Calculated properties

Q: What does PBEsol on HSE06 geometries give for F on O's site next to W on Hf's site in HfZrO4 [Pc] (polar orthorhombic phase, Hf and Zr in alternate (001) planes, charge -1, spin 1, on the O site with 2 Hf and 1 Zr at a mean 2.11 Å, about C1 symmetry, nucleus: O with 2 Zr at 1.99 to 2.10 Å and 1 W at 2.06 Å, 2.06 Å from the atom with the most spin) (remark: the sign means little, as η is near 1)?
A: The electric quadrupole interaction constant eQV_zz/h of O-17 is -1.74 MHz.